Simulation summary

When layered hexagonal (held flat) AlN with Li on 8.33% of the cation sites and Ta on 8.33% of the cation sites (stress-free, one quasi-random Al40Li4Ta4N48 cell) is calculated with r2SCAN+rVV10 (remark: the same calculation in HSE06 missed its lab check), the calculated band gap (counting any defect levels) is 1.25 eV. When the reaction H2* → 2 H* on Ru/Si-terminated CsCl-type RuSi(110) precovered with 8.2 Cl per nm² (slab area 0.97 × 10⁻¹⁴ cm² per cell) is calculated with r2SCAN+rVV10//rev-vdW-DF2 (remark: not checked against measurements; the layer rearranges into a higher form than its reference, and a lower one may exist; the surface itself rearranges; the layer rearranges into a lower form than its reference; the layer has a lower arrangement that the search missed; the search may have missed a lower arrangement of the layer), the Δ_rE for separately adsorbed species is 0.13 eV. We ran r2SCAN on oxygen vacancy (V_O) close to the interface between amorphous ZrO2 and amorphous SiO2 (d = 1.4 Å from interface 2 into a-SiO2, first shell 2 Si / 1 Zr, E_F = E_V (a-ZrO2), μ ref. O2 molecule) (remark: one site in one model; not converged with the cell's size; not checked against measurements) and found that its E_f (q = -1) is 10.15 eV. We ran r2SCAN+rVV10 on the reaction Si-Si + H2 → Si-H + H-Si of one molecule with one Si-Si bond in Si-rich hydrogenated amorphous silicon nitride (a-SiN:H, 13 at.% H, Si52N56H16 supercell) (at one 2.43 Å bond picked as typical, with the attacked Si bonded to 1 H, 2 N and 1 Si, and the leaving Si to 3 N and 1 Si at angles of 91°, 98° and 145° to the bond, with the molecule beside it, before it reacts) (remark: the glass is a bond-switching model) and found that its atoms-in-molecules (AIM) charge on the Si undergoing attack is 2.26 e, its QTAIM charge of the leaving Si atom is 2.22 e, its partial charge (Bader) on the attacking H of the molecule is -0.02 e and its q_Bader(transferred H) is 0.01 e. When gaseous S(NHMe)(NEtMe) (name: (ethylmethylamido)(methylamido)sulfur) is calculated with PBE0-D3(BJ)//ωB97X-D3(BJ) (remark: not checked against measurements; the ion is at best metastable), the adiabatic electron affinity EA_ad (anion fragments into a weakly bound complex) is -0.55 eV and the vertical detachment energy (VDE) of the anion as a loosely bound fragment complex is 1.97 eV. When the protonolysis reaction ZrCl4 + (CH3)3CNH2 → Zr((CH3)3CNH)Cl3 + HCl in the gas phase is calculated with r2SCAN-D4//ωB97X-D3(BJ) (remark: the same calculation in ωB97M-V missed its lab check on transition metals' reaction enthalpies), the enthalpy change from reactants to products at 298 K is 63.6 kJ/mol. We ran r2SCAN+rVV10 on the etch step (*Ge)(*GeH)2GeH + NF2(g) → (*Ge)(*GeH)2Ge• + NHF2(g) (NF2• taking H) on hydrogen-terminated germanium (110) with one Ge-H bond per top-layer atom (simulation box with 1.36 nm² in-plane area) (remark: its k-points omit Γ, so the gap may be too wide) and found that its pre-reaction highest occupied energy level of the slab with respect to vacuum is -4.97 eV, its lowest unoccupied orbital energy of the initial slab on the absolute vacuum scale is -2.84 eV and its highest occupied orbital energy ε_HOMO of the slab relative to E_vac (post-step, any volatile product removed) is -4.87 eV. We ran LDA on antipolar orthorhombic (Pbca) Hf0.5Zr0.5O2 with Sr on 3.12% of the cation sites and compensating vacancies on 1.56% of the O sites (clamped to the polar phase's (111) plane at +3% biaxial strain, in its own lowest orientation, one quasi-random Zr16Hf15SrO63 cell) (remark: not checked against measurements) and found that its total energy relative to the ferroelectric orthorhombic (Pca2_1) film is 0.8 meV per formula unit. When surface-bound acetylacetonato ligands on Al-terminated Ni2Al3 (10-11) (1.21 nm² cell, acac: acetylacetonate) is calculated with r2SCAN+rVV10//rev-vdW-DF2 (remark: not checked against measurements; a forced packing, past saturation), the Ē_f per adsorbate (θ = 4.1 nm⁻², zero of energy: CH4(g), H2O(g), H2(g)) is 3.73 eV. We ran PBEsol ΔSCF on r2SCAN+rVV10 geometries on an N atom (in C4H12HfN2; bonded to 2 C and Hf, and to Zn of the surface) of the adsorbed product of the step Hf(NMe2)3* → Hf(NMe2)2* + NMe2* (earlier: Hf(NMe2)4 dissociates at its bond to NMe2) on bare a-InGaZnO4 surface (surface concentration Γ = 0.86 nm⁻²) (remark: its lab check passed, but had no case like this; one small patch, and a learned potential made the glass; the product may have lower forms) and found that its binding energy E_b of the nitrogen 1s level with respect to the vacuum level of the surface without adsorbates (calibrated to one measured line) is 404.18 eV. We ran HSE06 on r2SCAN geometries on an In atom (bonded to 6 O; 3.35 Å from the defect) at an O vacancy (charge 0; the missing O was bonded to 3 In; nearest metals In at 1.7 Å, In at 2.0 Å, In at 2.2 Å, In at 3.2 Å and In at 3.3 Å) in amorphous indium gallium oxide with an atomic In:Ga ratio of 2:1 (remark: such values missed their lab check, which had only other elements; a learned potential made the glass) and found that its C_Q(¹¹⁵In) is 225 MHz. When SiH3Cl* → SiH3* + Cl* on Si-terminated C54-TiSi2(111) with 5.9 I/nm² preadsorbed (slab area 1.36 × 10⁻¹⁴ cm² per cell) is calculated with r2SCAN+rVV10//rev-vdW-DF2 (remark: not checked against measurements; the surface itself rearranges; the layer has a lower arrangement that the search missed), the Δ_rE for separately adsorbed species is -0.24 eV. When a zirconium-for-aluminum substitution neighboring a hafnium-for-aluminum substitution (ZrAl–HfAl) in alpha-aluminium oxide (R-3c) (q = -1, S = 1/2, approximately C1 symmetry) is calculated with PBEsol on HSE06 geometries, the total spin population on the Al atoms is 0.04 electrons, the total spin population on the Hf atoms is 0.27 electrons, the total spin population on the O atoms is 0.32 electrons and the total spin population on the Zr atoms is 0.36 electrons. We ran r2SCAN on a selenium vacancy neighboring a nitrogen-for-selenium substitution (VSe–NSe) in 2H-tungsten(IV) selenide (2H polytype, at the measured lattice, charge -1, C1 symmetry, atom: the defect's N, with 3 W as neighbours) (remark: the ground state's spin is unsure) and found that its on-site force constant along the stiffest axis (all other atoms fixed) is 18.2 eV/Å², its on-site IFC (intermediate axis, other atoms fixed) is 17.0 eV/Å² and its minimum principal value of the onsite force-constant tensor Φ_ii (all other atoms clamped) is 14.5 eV/Å². We ran RPBE//rev-vdW-DF2 on MoBr4(ads) on Mo3Si(110) (Si-term., 7.4 CH3/nm² preadsorbed) (slab area 1.35 × 10⁻¹⁴ cm² per cell) (remark: the same calculation in rev-vdW-DF2 missed its lab check on clean surfaces; it may split as it lands; the layer has a lower arrangement that the search missed; it binds differently on the clean surface) and found that its change in adsorbate binding energy from the clean surface (positive = weakened, negative = strengthened) is 1.94 eV. When the V_Rh–P complex in RhAl (rhodium aluminide) (Pm-3m) (P adjacent to 8 Al and 6 Rh, including the cost of creating the Rh vacancy, relative to gas-phase P2 and pure rhodium) is calculated with RPBE on rescaled r2SCAN geometries (remark: not checked against measurements), the solution energy without ZPE correction is 2.68 eV and the solution energy E_sol with r²SCAN ZPE is 2.70 eV. We ran RPBE//rev-vdW-DF2 on the reaction Al(N(CH3)2)I2* → Al(N(CH3)2)I* + I* on Al/Cu-terminated η2-CuAl(001) (axes b < c < a) and found that its E_TS − E_IS, with the adsorbed reactant as initial state is 0.31 eV and its apparent activation barrier, referenced to the gas-phase reactant is -1.18 eV. When one rhenium atom on an unsupported 1T-phase SnS2 monolayer with one sulfur vacancy on the upper side is calculated with rev-vdW-DF2 on r2SCAN+rVV10 geometries (remark: not checked against measurements; a trap on the path costs more to leave; from below, a trap on the path costs more to leave), the energy barrier for penetration through the sheet from above, measured from the landing site is 0.98 eV and the activation energy for passing through the sheet from below, starting from the landing site is 2.04 eV. We ran PBE0-D3(BJ)/SMD//B3LYP-D4 on the aqueous cleavage of the Si-O bond of Si(OH)2-O in the ring Si(OH)2O(SiH2O)4 (a cluster model of SiO2) by two HF (3 further explicit waters, etchant at 1 mol/L, its parts already together, associative path) (remark: this method missed its lab check) and found that its Gibbs free energy of association of the separated reactants into the reactant complex at 25 °C is 20.1 kJ/mol, its Gibbs free energy of the first transition state (Si-F bond formation and 2 H transfers) relative to the separated reactants at 25 °C is 54.0 kJ/mol, its free-energy difference at 25 °C (first intermediate, an adduct, minus separated reactants) is 40.2 kJ/mol, its G_rel of the 2nd TS (H transfer, 25 °C, reference: reactants at infinite separation) is 44.9 kJ/mol, its Gibbs free energy change from the separated reactants to the second intermediate, an adduct, at 25 °C is 42.0 kJ/mol and its product-complex free energy at 25 °C, referenced to the free reactants is 9.8 kJ/mol. When an ordered monolayer of the carboxylic acid C9H18O2 (R-COOH → RCOO* + ½ H2, R = octyl) on pristine (0001) facet of Ti (4.49 × 10¹⁴ molecules/cm², 1 per cell) is calculated with BEEF-vdW on rev-vdW-DF2 geometries (remark: this kind of calculation missed its lab check; r2SCAN+rVV10's magnetism here may be an artefact; such changes were mostly too negative; a carboxylate has bent over, and binds through its carbon too; without spin, though the layer may be magnetic), the overlayer-induced change in work function ΔW is -1.31 eV. We ran PBEsol on iron in an interstitial position (Fe_i) in beta-gallia (q = +3, 5 unpaired spins) and found that its shortest Fe–O distance around Fe (×2) is 1.85 angstrom, its 3rd shortest Fe–O interatomic distance is 1.94 angstrom, its d(Fe–O) for the 4th nearest O atom is 2.10 angstrom and its Fe–O distance (5th to 6th nearest O atoms) is 2.32 angstrom. We ran r2SCAN on bromine in an interstitial position (Br_i) in cubic boron monoarsenide (F-43m) (at the global minimum of its migration energy profile) (remark: a rival form or path lies close; not checked against measurements) and found that its relaxation volume of the defect with charge -1, electron chemical potential at the VBM is 28.4 Å3 and its relaxation volume ΔV_rel of the -1 charge state, Fermi energy at the conduction band edge is 29.5 Å3. When a Ga atom (bonded to 4 O; 3.57 Å from the defect) at an O vacancy holding two H (charge +2; as one H on metal and a hydroxyl; the missing O was bonded to 2 Ga and 1 Zn; nearest metals Ga at 1.7 Å, Zn at 2.0 Å, Ga at 2.5 Å, Zn at 2.9 Å and Ga at 3.1 Å) in amorphous gallium zinc oxide with an atomic Ga:Zn ratio of 2:1 is calculated with LAK on r2SCAN geometries (remark: such values missed their lab check; a learned potential made the glass; includes a lasting rearrangement of the glass), the C_Q(⁷¹Ga) is 9.4 MHz. When a Zn atom (bonded to 4 O; 2.64 Å from the defect) at an O vacancy holding one H (charge -1; as H on metal; the missing O was bonded to 3 In and 1 Zn; nearest metals In at 2.0 Å, In at 2.1 Å, Zn at 2.4 Å, Zn at 3.2 Å and Zn at 3.2 Å) in amorphous InGaZnO_x (In/Ga/Zn molar ratio 2/1/3) is calculated with r2SCAN (remark: not checked against measurements; a learned potential made the glass; it may ionize in a larger cell; metals trap two of the electrons, and in HSE06 such forms are almost never as stable as charge +1; includes a lasting rearrangement of the glass; without the cell's charged background, about 0.2 eV higher per unit of positive charge; with the core hole its sign may differ), the initial-state Zn 1s core-level shift (CLS) from the mean Zn binding energy in the defect-free film is 0.31 eV and the initial-state zinc 1s core-electron binding energy minus that of the same atom without the defect is 0.05 eV.